## ScGaO3 (#148)
DFT (LDA) results
remark: doubtful: it includes the strain energy of another functional's geometry
E_mix (ref. Sc2O3 and Ga2O3, both R-3): 29.51 meV/atom